Computed values

r²SCAN gives Re on Si's site in β-Si3N4 [P63/m] (charge -1) (remark: such values missed their lab check) a N 1s XPS binding energy shift from the pristine host (initial-state approximation, one atom 1.9 Å away from the defect center) of -0.55 eV, an initial-state N 1s core-level binding-energy shift relative to the perfect crystal, averaged over 2 atoms 2.0 Å from the defect center of -1.25 eV, a N 1s XPS binding energy shift from the pristine host (initial-state approximation, one atom 2.1 Å away from the defect center) of -0.98 eV, a N 1s XPS binding energy shift from the pristine host (initial-state approximation, one atom 2.5 Å away from the defect center) of 0.35 eV, a nitrogen 1s initial-state core-level shift (CLS) in binding energy with respect to the pristine crystal, for the one atom with the lower value among 2 inequivalent types 3.3 Å from the center of the defect of -0.53 eV and a N 1s BE(defective) − BE(pristine), initial state only, 2-atom mean for the higher-valued of 2 kinds of site at 3.3 Å from the defect centre of -0.28 eV.